CoIr [P4/nmm] / SevenNet-l3i5 (machine-learned potential) / GH 106.9 GPa / Young's modulus (Voigt–Reuss–Hill average) 274.6 GPa / C11 357.8 GPa / C12 106.9 GPa / C13 185.2 GPa / C33 246.2 GPa
L10 PdPt / EAM (force field) / GH 63.99 GPa / Young's modulus (Voigt–Reuss–Hill average) 177.8 GPa / mixing energy relative to Pd and Pt in the Fm-3m structure 12.12 meV/atom / polycrystalline Poisson's ratio ν (Hill average) 0.390 / longitudinal acoustic velocity (polycrystalline average) 4.566 km s⁻¹ / vt (polycrystal) 1.941 km s⁻¹
Ru2TaTi [P4/mmm] / PET-MAD-S 1.6 (machine-learned potential) / GH 76.98 GPa / Young's modulus (Voigt–Reuss–Hill average) 199.2 GPa / C11 252.1 GPa / C12 110.2 GPa / C13 121.0 GPa / C33 242.1 GPa
rocksalt SeSr / PBE / GH 27.12 GPa / Young's modulus (Voigt–Reuss–Hill average) 66.80 GPa / C11 93.62 GPa / C12 15.43 GPa / C44 21.15 GPa / polycrystalline Poisson's ratio ν (Hill average) 0.232
Si3Ge5 [P-43m] / r²SCAN / GH 61.62 GPa / Young's modulus (Voigt–Reuss–Hill average) 147.5 GPa / polycrystalline Poisson's ratio ν (Hill average) 0.197 / Vickers hardness predicted by an empirical model 9.305 GPa / longitudinal acoustic velocity (polycrystalline average) 6.173 km s⁻¹ / vt (polycrystal) 3.792 km s⁻¹
MgCdZn2O4 [R3m] / PBEsol / GH 32.60 GPa / Young's modulus (Voigt–Reuss–Hill average) 89.96 GPa / C11 179.1 GPa / C12 96.00 GPa
ordered In0.4Al0.6As0.2Sb0.8 [R3m] / MACE-MPA-0 (machine-learned potential) / GH 21.02 GPa / Young's modulus (Voigt–Reuss–Hill average) 54.87 GPa / C11 79.16 GPa / C12 32.45 GPa / C13 27.86 GPa / C33 88.24 GPa
BiLi4NbO12TaV [R3] / MACE-MPA-0 (machine-learned potential) / GH 42.78 GPa / Young's modulus (Voigt–Reuss–Hill average) 112.2 GPa / C11 166.3 GPa / C12 68.68 GPa / C13 57.59 GPa / C33 196.1 GPa